{"formula": "trigonal TiCuAl2", "sg": "P3m1, #156", "xc": "DFT-PBEsol", "lowest optical phonon at the zone centre (negative if imaginary) [cm⁻¹]": 76.06}
{"formula": "tetragonal In2BAsSb2", "sg": "I-4m2, #119", "xc": "PET-OMat-S (machine-learned potential)", "lowest optical phonon at the zone centre (negative if imaginary) [cm⁻¹]": 43.05}
{"formula": "wurtzite ZnS", "case": "B4-type starting model", "xc": "DFT-PBEsol", "lowest optical phonon at the zone centre (negative if imaginary) [cm⁻¹]": 69.06, "mean lattice thermal conductivity at 300 K [W/(m K)]": 41.07, "lattice thermal conductivity across the c axis at 300 K [W/(m K)]": 41.10, "lattice thermal conductivity along the c axis at 300 K [W/(m K)]": 41.01, "mean lattice thermal conductivity at 300 K with a single isotope of each element [W/(m K)]": 46.79, "experiment": "ZnS (F-43m): thermal conductivity = 27 W/(m K) (m-ZnS grade); ZnS (phase not stated): thermal conductivity = 0.26 W/(cm K) (300 K); ZnS (wurtzite, P63mc): thermal conductivity = 27 W/(m K) (in the basal plane)"}
{"formula": "trigonal Hf2TiCN2", "sg": "P3m1, #156", "xc": "PET-OMat-S (machine-learned potential)", "lowest optical phonon at the zone centre (negative if imaginary) [cm⁻¹]": 96.47}